Calculated properties

a mean-field microkinetic model on r²SCAN+rVV10//rev-vdW-DF2 (worse than guessing on published processes) run on HfI4/SiHCl3/H2 thermal ALD of HfSi on the Si-terminated HfSi(210) surface (axes b < c < a), doses: 10 Pa for 2 s then 100 Pa for 10 s then 100 Pa for 10 s, with 5 s purges (remark: this model missed its lab check; some by-products' volatility is assumed; no growth of HfSi; that may be false, as this functional puts deposition too far uphill; the amount may depend on the film's assumed reach) finished: net growth per cycle (GPC) of Hf at 300 °C = 0.029 atoms/nm², net growth per cycle (GPC) of Si at 300 °C = 0.029 atoms/nm²
a mean-field microkinetic model on r²SCAN+rVV10//rev-vdW-DF2 (worse than guessing on published processes) run on thermal ALD of HfN on Hf/N-terminated HfN(100) from HfCl4, then NH3, then H2, doses: 10 Pa for 2 s then 100 Pa for 10 s then 100 Pa for 10 s, with 5 s purges (remark: this model missed its lab check; the model lacks some of a nitride's states, so a lack of growth may be false; no growth of HfN; that may be false, as this functional puts deposition too far uphill) finished: net growth per cycle (GPC) of Hf at 100 °C = 0.00 atoms/nm², net growth per cycle (GPC) of N at 100 °C = 0.00 atoms/nm², net growth per cycle (GPC) of Hf at 200 °C = 0.00 atoms/nm², net growth per cycle (GPC) of N at 200 °C = 0.00 atoms/nm², net growth per cycle (GPC) of Hf at 300 °C = 0.00 atoms/nm², net growth per cycle (GPC) of N at 300 °C = 0.00 atoms/nm²